Calculations on C4H15B11Br6Pb (P-1) with HSE06+D3 yield a calculated band gap Eg of 4.89 eV.
Calculations on Cr4Ru (I4/m) (-3% biaxial strain in the (100) plane, other dimensions held) with r2SCAN yield a calculated band gap Eg of 0.00 eV.
Calculations on AgCd2GaS4 (Pmn21) (-1.2% uniaxial strain along [001]) with HSE06 yield a calculated band gap Eg of 2.29 eV. In the lab, unstrained AgCd2GaS4 (orthorhombic, Pmn21) shows an optical gap of 2.15 eV (300 K).
With WC, we obtain for LiAlS2 (R-3m) a calculated band gap Eg of 1.90 eV.
Calculations on SnHgZn₂S₄ (I-42m) (-2% isotropic strain within the (001) plane) with TASK yield a calculated band gap Eg of 1.81 eV.
With HSE12, we obtain for RuCo₅ (P-62m) (remark: doubtful: the cell isn't fully relaxed) a calculated band gap Eg of 0.00 eV.
With r2SCAN, we obtain for CoAl2SeO8 (Cmmm) a calculated band gap Eg of 0.31 eV.
With r2SCAN, we obtain for silver indium selenide (Pmn2₁) a calculated band gap Eg of 0.00 eV. Experiment gives AgInSe2 (I-42d) a band gap of 1.18 eV.
With HSE06, we obtain for Mn₂GeBr₆ (P-31m) (ordered P-31m structure with 33% unlike-atom pairs) a calculated band gap Eg of 3.58 eV.
With r2SCAN-L, we obtain for Cu3BiSe4 (P-43m) a calculated band gap Eg of 0.00 eV.
Calculations on PbAl₂ZrO₆ (R32) with PBE0@PBE yield a calculated band gap Eg of 4.28 eV.
With LDA, we obtain for hafnium silicon selenide (P4/nmm) (+2% isotropic strain within the (100) plane) a calculated band gap Eg of 0.00 eV.
With rev-vdW-DF2, we obtain for Ba₃NiRu₂Ir₃As₆ (F222) a calculated band gap Eg of 0.00 eV.
With HISS+SOC, we obtain for In₂AlN₃ (I4/mmm) a calculated band gap Eg of 2.75 eV.
Calculations on C7H6ClN3O4S2 (P1) with HSE06+D3(BJ) yield a calculated band gap Eg of 4.51 eV.
Calculations on Pb4SrTe5 (R-3m) (+0.8% biaxial strain in the (0001) plane) with HSE06 yield a calculated band gap Eg of 1.47 eV.
Calculations on Bi2ScSbTe6 (Pm) with r2SCAN0 yield a calculated band gap Eg of 1.69 eV.
With HSE06, we obtain for Ga₃Y₄BN₈ (P3m1) a calculated band gap Eg of 1.31 eV.
With HSE06, we obtain for NaCu₂LaP₂ (P-3m1) a calculated band gap Eg of 0.00 eV.
With HSE12s, we obtain for K2Sb2SSe3 (P1) a calculated band gap Eg of 1.93 eV.
With PBE0, we obtain for In₃Al₂Sb₃As₂ (Cm) (P = 1.5 GPa) a calculated band gap Eg of 1.55 eV.
Calculations on Ir₂Mo₂Si₃Ge (P4mm) with HSE06 yield a calculated band gap Eg of 0.00 eV.
With HSE06, we obtain for ψ-Au₃In₂ (+0.8% isotropic strain within the (10-10) plane) a calculated band gap Eg of 0.00 eV.
With r2SCAN+SOC, we obtain for TiMoPbC (P63mc) a calculated band gap Eg of 0.00 eV.